Computed values

We ran SevenNet-0 (machine-learned potential) on neutral oxygen in an interstitial position (O_i) in face-centered cubic Pd (vs. pure elements, 27 atoms/cell) and found that its defect formation energy is 0.89 eV.
When ScB12(001) surface (space group Fm-3m, No. 225) (11.1-Å-thick slab) is calculated with r²SCAN+rVV10, the computed band gap is 0.00 eV. Experimentally, bulk ScB12 (phase not stated) has a band gap of 0 eV (a metal, no gap).
We ran LDA on a freestanding sheet of WS2 (space group P6_3/mmc, No. 194) (1-layer slab) (remark: doubtful: it includes the strain energy of another functional's geometry) and found that its energy of formation is -1.00 eV/atom.
When the (11-20) surface of InGaNAs (space group P3m1) (7.6 Å film) is calculated with PBE, the ionization energy is 5.08 eV.
When the (001) surface of ZrTiO4 (space group I41/a) (10.4 Å film) is calculated with PBEsol, the ionization energy is 7.39 eV.
We ran HSE06@PBE on BeZn2S2Te(010) surface (space group Imm2, No. 44) (7.8-Å-thick slab) and found that its computed band gap is 2.43 eV.
We ran revPBE on Nb2C (space group P-3m1, No. 164) and found that its density of states within about 0.4 eV of the Fermi level is 0.501 states/eV per atom.
When InAlPSb (space group P3m1, No. 156) is calculated with PET-OMat-S (machine-learned potential), the energy of formation is -0.15 eV/atom.
We ran PBE+D3(BJ) on a neutral Se vacancy in Hf2S3Se (space group P3m1) (24-atom cell) (remark: doubtful) and found that its density of states within about 0.4 eV of the Fermi level is 0.290 states/eV per atom.
When 1T-HfSe2 is calculated with r²SCAN+rVV10 (remark: doubtful: it includes the strain energy of another functional's geometry), the energy of formation is -1.56 eV/atom.
When the (100) face of rutile (TiO2) (6.9-Å-thick slab) is calculated with PBEsol, the electron affinity is 5.65 eV. When TiO2 (rutile, P42/mnm) is measured, the electron affinity is 4 eV (single crystal, vacuum-reduced n-type, derived using Au work function 4.9 eV, Au Schottky barrier height).
When a slab model of the (001) surface of SiO2 (thickness of about 9 Å, with substitution of the outermost O by Se) is calculated with PBE, the computed smallest direct gap is 2.446 eV.